Simulation summary

With PBEsol+DMFT, we obtain for manganese distannide in P4/mmm (remark: not the ground state) a largest local d moment surviving at long times in the paramagnet of 2.739 μB and a largest equal-time local magnetic moment of any d shell of 3.077 μB.
With PBEsol+DMFT, we obtain for La2Co2Si in R-3m a largest local d moment surviving at long times in the paramagnet of 0.120 μB, a largest equal-time local magnetic moment of any d shell of 1.391 μB and a ratio of the quasiparticle effective mass to the band mass of 1.160.
Calculations on BaFePtP2 in F222 (uniaxially strained by -1.5% along [110]) with PBEsol+DMFT yield a largest local d moment surviving at long times in the paramagnet of 0.854 μB, a largest equal-time local magnetic moment of any d shell of 1.901 μB and a ratio of the quasiparticle effective mass to the band mass of 1.756.
Calculations on vanadium digermanide in Pnma with PBEsol+DMFT yield a largest local d moment surviving at long times in the paramagnet of 0.366 μB, a largest equal-time local magnetic moment of any d shell of 1.929 μB and a ratio of the quasiparticle effective mass to the band mass of 1.326.
With PBEsol+DMFT, we obtain for SrBiFeNbO6 in R3 (-0.75% (0001) biaxial strain) a largest local d moment surviving at long times in the paramagnet of 3.822 μB and a largest equal-time local magnetic moment of any d shell of 3.848 μB.
With PBEsol+DMFT, we obtain for RhIn2 in Fm-3m a largest local d moment surviving at long times in the paramagnet of 0.045 μB, a largest equal-time local magnetic moment of any d shell of 1.109 μB and a ratio of the quasiparticle effective mass to the band mass of 1.057.
With PBEsol+DMFT, we obtain for CrMnPt6 in P4/mmm (+1% (110) biaxial strain) a largest local d moment surviving at long times in the paramagnet of 4.001 μB and a largest equal-time local magnetic moment of any d shell of 4.101 μB.
With PBEsol+DMFT, we obtain for Pt2Cu2Mn in R-3m (with the lattice vectors of Pt2Cu2Al) a largest local d moment surviving at long times in the paramagnet of 3.644 μB and a largest equal-time local magnetic moment of any d shell of 3.781 μB.
Calculations on Mn8Cr in I4/mmm with PBEsol+DMFT yield a largest local d moment surviving at long times in the paramagnet of 1.074 μB, a largest equal-time local magnetic moment of any d shell of 2.227 μB and a ratio of the quasiparticle effective mass to the band mass of 2.090.
With PBEsol+DMFT, we obtain for Sr2CoN2O8 in C2/m (under an applied pressure of 4 GPa) a largest local d moment surviving at long times in the paramagnet of 2.821 μB and a largest equal-time local magnetic moment of any d shell of 2.859 μB.
With PBEsol+DMFT, we obtain for RuWO5 in Amm2 (+0.75% (100) biaxial strain) a largest local d moment surviving at long times in the paramagnet of 0.197 μB, a largest equal-time local magnetic moment of any d shell of 1.548 μB and a ratio of the quasiparticle effective mass to the band mass of 1.188.
Calculations on Ru4IrCo in P3m1 (-2.4% uniaxial strain along [11-20], other dimensions held) with PBEsol+DMFT yield a largest local d moment surviving at long times in the paramagnet of 0.508 μB, a largest equal-time local magnetic moment of any d shell of 1.572 μB and a ratio of the quasiparticle effective mass to the band mass of 1.434.
Calculations on L12 AlCo3 (+1.5% (001) biaxial strain) with PBEsol+DMFT yield a largest local d moment surviving at long times in the paramagnet of 0.645 μB, a largest equal-time local magnetic moment of any d shell of 1.532 μB and a ratio of the quasiparticle effective mass to the band mass of 1.998.
With PBEsol+DMFT, we obtain for Ti2MnFe in P4/mmm (P4/mmm order with 33% unlike pairs) a largest local d moment surviving at long times in the paramagnet of 0.403 μB, a largest equal-time local magnetic moment of any d shell of 1.903 μB and a ratio of the quasiparticle effective mass to the band mass of 1.398.
With PBEsol+DMFT, we obtain for PtNiF2 in R-3m (+2.4% (0001) biaxial strain) a largest local d moment surviving at long times in the paramagnet of 1.928 μB and a largest equal-time local magnetic moment of any d shell of 1.946 μB.
Calculations on Fe4Pd4Co5 in I4/m with PBEsol+DMFT yield a largest local d moment surviving at long times in the paramagnet of 2.509 μB and a largest equal-time local magnetic moment of any d shell of 2.754 μB.
With PBEsol+DMFT, we obtain for Mn3Pb in Pm-3m (remark: not the ground state) a largest local d moment surviving at long times in the paramagnet of 3.703 μB and a largest equal-time local magnetic moment of any d shell of 3.812 μB.
With PBEsol+DMFT, we obtain for Nb2Fe7 in C2/m (with the lattice vectors of Hf2Fe7) a largest local d moment surviving at long times in the paramagnet of 1.266 μB, a largest equal-time local magnetic moment of any d shell of 2.161 μB and a ratio of the quasiparticle effective mass to the band mass of 2.532.
Calculations on RuCoPbO6 in P-31c with PBEsol+DMFT yield a largest local d moment surviving at long times in the paramagnet of 1.246 μB and a largest equal-time local magnetic moment of any d shell of 2.019 μB.
Calculations on Ni4InSn2Sb in I4/mmm with PBEsol+DMFT yield a largest local d moment surviving at long times in the paramagnet of 0.083 μB, a largest equal-time local magnetic moment of any d shell of 0.949 μB and a ratio of the quasiparticle effective mass to the band mass of 1.244.
With PBEsol+DMFT, we obtain for MnIr3Al2 in P-3m1 (under an applied pressure of 10 GPa) a largest local d moment surviving at long times in the paramagnet of 3.600 μB and a largest equal-time local magnetic moment of any d shell of 3.757 μB.
With PBEsol+DMFT, we obtain for Ni2PdSn2 in P3m1 (+1.5% (0001) biaxial strain) a largest local d moment surviving at long times in the paramagnet of 0.075 μB, a largest equal-time local magnetic moment of any d shell of 0.987 μB and a ratio of the quasiparticle effective mass to the band mass of 1.292.
With PBEsol+DMFT, we obtain for Ta3Nb2CN4 in P3m1 a largest local d moment surviving at long times in the paramagnet of 0.076 μB, a largest equal-time local magnetic moment of any d shell of 1.621 μB and a ratio of the quasiparticle effective mass to the band mass of 1.035.
With PBEsol+DMFT, we obtain for Fe3GaGe2 in P6/mmm a largest local d moment surviving at long times in the paramagnet of 1.131 μB, a largest equal-time local magnetic moment of any d shell of 1.972 μB and a ratio of the quasiparticle effective mass to the band mass of 2.849.
Calculations on Co2Pt2Ni3 in C2/m (uniaxially strained by +1.6% along [010]) with PBEsol+DMFT yield a largest local d moment surviving at long times in the paramagnet of 1.203 μB, a largest equal-time local magnetic moment of any d shell of 1.757 μB and a ratio of the quasiparticle effective mass to the band mass of 2.415.
With PBEsol+DMFT, we obtain for L12 Pd3Sn in Pm-3m a largest local d moment surviving at long times in the paramagnet of 0.000 μB, a largest equal-time local magnetic moment of any d shell of 0.673 μB and a ratio of the quasiparticle effective mass to the band mass of 1.026.
Calculations on Mg2CrTaN4 in P2/m with PBEsol+DMFT yield a largest local d moment surviving at long times in the paramagnet of 2.796 μB and a largest equal-time local magnetic moment of any d shell of 3.034 μB.
Calculations on Fe2Pd2Ni3 in C2/m (+1.6% (001) biaxial strain) with PBEsol+DMFT yield a largest local d moment surviving at long times in the paramagnet of 2.628 μB and a largest equal-time local magnetic moment of any d shell of 2.819 μB.
Calculations on MnFe3Pd3Ni in Pmm2 with PBEsol+DMFT yield a largest local d moment surviving at long times in the paramagnet of 3.790 μB and a largest equal-time local magnetic moment of any d shell of 3.904 μB.
With PBEsol+DMFT, we obtain for SCOC in I4/mmm (uniaxially strained by +1% along [110]) a largest local d moment surviving at long times in the paramagnet of 0.819 μB and a largest equal-time local magnetic moment of any d shell of 0.925 μB.
Calculations on VTaO4 in P2/c with PBEsol+DMFT yield a largest local d moment surviving at long times in the paramagnet of 1.927 μB and a largest equal-time local magnetic moment of any d shell of 2.139 μB.
With PBEsol+DMFT, we obtain for NbAu in P4/mmm a largest local d moment surviving at long times in the paramagnet of 0.158 μB, a largest equal-time local magnetic moment of any d shell of 1.762 μB and a ratio of the quasiparticle effective mass to the band mass of 1.133.